Simulation summary

With r²SCAN, we obtain for the neutral zirconium vacancy (VZr) in LiScZr11O23 [P1] (Zr-rich) an energy of formation of 1.73 eV. With r²SCAN, we obtain for the neutral oxygen vacancy (VO) in RbRu2O6 [P-31m] (O-rich) an energy of formation of 1.34 eV. Calculations on the neutral oxygen vacancy (VO) in NaCu2Ta4O12 [Immm] (O-rich) with r²SCAN yield an energy of formation of 4.49 eV. With r2SCAN+U, we obtain for a neutral V vacancy in MgV3O7 [Pnma] (V-rich) an energy of formation of 5.68 eV. Calculations on the neutral tellurium vacancy (VTe) in MgInSbTe [Pca21] (Te-rich) with r2SCAN+rVV10 yield an energy of formation of 3.42 eV. With r²SCAN, we obtain for the neutral niobium vacancy (VNb) in LiNbO2 [R3m] (Nb-rich) an energy of formation of 3.59 eV. With r²SCAN, we obtain for a neutral O vacancy in GdTaO4 [P2/c] (O-rich) an energy of formation of 6.32 eV. Calculations on the neutral oxygen vacancy (VO) in Na3B3Te2O12 [Ia-3d] (O-rich) with r²SCAN yield an energy of formation of 1.88 eV.